{"formula": "tetragonal Zr₃Mn₂Zn(110) slab", "sg": "P4/mmm, no. 123", "case": "film 9.0 angstroms in thickness", "xc": "MS1", "magnetic moment [μB per atom]": 0.4}
{"formula": "Sr2Pt2GaAl", "sg": "Ibam", "xc": "PET-OMAD-S (machine-learned potential)", "arithmetic mean of the Voigt and Reuss shear moduli [GPa]": 18.98, "Hill Young's modulus EH [GPa]": 51.03, "Hill-averaged Poisson ratio": 0.344, "polycrystalline longitudinal elastic wave velocity vl [km s⁻¹]": 3.145, "transverse wave speed cT in a polycrystalline solid [km s⁻¹]": 1.532, "Debye temperature (elastic) [K]": 181.1}
{"formula": "orthorhombic Mn₅Ga₆(010) slab", "sg": "Immm, no. 71", "case": "film 9.2 angstroms in thickness", "xc": "BEEF-vdW", "magnetic moment [μB per atom]": 1.4}
{"formula": "Fe5Si", "sg": "P-3m1", "case": "(10-10) surface, 10.2 Å film", "xc": "EV93", "magnetic moment [μB per atom]": 1.9}
{"formula": "orthorhombic LaZrCu(100) slab", "sg": "Cmcm, no. 63", "case": "film 10.1 angstroms in thickness", "xc": "r2SCAN+SOC", "work function φ [eV]": 3.3}
{"formula": "tetragonal MgRh₂Zn₂(100) slab", "sg": "P4/mbm, no. 127", "case": "film 10.3 angstroms in thickness", "xc": "PBEsol", "work function φ [eV]": 4.4}
{"formula": "orthorhombic LaZnAl", "sg": "Pnma, no. 62", "case": "neutral Al_{Zn} center, 24 atoms/cell", "xc": "r2SCAN", "density of electronic states g(E) within roughly 0.4 eV on either side of the Fermi level [states/eV per atom]": 0.539}
{"formula": "trigonal YGaGe", "sg": "P3m1, no. 156", "xc": "SevenNet-l3i5 (machine-learned potential)", "lowest zone-center optical phonon frequency (negative if imaginary) [cm^-1]": 135.6}
{"formula": "BaAuGa2", "case": "(001) film, about 14 Å thick (on the ordered crystal's own axes), with Cd for the outermost Ga", "xc": "PBEsol", "calculated band-gap energy [eV]": 0.0}
{"formula": "tetragonal Au₆Cu", "sg": "P4/mmm, no. 123", "case": "neutral V_{Au} center (10-fold site), Cu-rich environment, 28 atoms per supercell", "xc": "r2SCAN+SOC", "remark": "doubtful: it includes the strain energy of another functional's geometry", "defect formation energy [eV]": 1.1}
{"formula": "trigonal Mg₃Y₃IrPt₂", "sg": "P31m, no. 157", "case": "neutral Irᵢ center, 27 atoms/cell", "xc": "r2SCAN", "maximum host-atom displacement [Å]": 0.634}
{"formula": "monoclinic Ca₂SiO₄(001) slab", "sg": "C2/c, no. 15", "case": "film 5.9 angstroms in thickness", "xc": "HISS", "calculated minimum direct energy gap [eV]": 6.184}
{"formula": "tetragonal TaIr₂Cu", "sg": "I4/mmm, no. 139", "case": "Pd_{Ir} center, 1/16 substitution", "xc": "PBEsol", "substitution energy E_sub [eV]": -0.1}
{"formula": "triclinic W₂CrTeO₁₂", "sg": "P1, no. 1", "case": "neutral Oᵢ center, 32 atoms/cell", "xc": "r2SCAN+rVV10", "net magnetic moment of the simulation cell (spin only) [μB]": 2, "maximum atom-resolved spin moment [μB]": 0.781}
{"formula": "SrPb2Se3", "sg": "Immm", "xc": "HSE06", "orientationally averaged effective hole mass (harmonic average) [m0]": 0.255}
{"formula": "MgGeP2", "sg": "I-42d", "case": "Sn substituting for P, 1 in 16", "xc": "SevenNet-l3i5 (machine-learned potential)", "substitution energy E_sub [eV]": 1.4}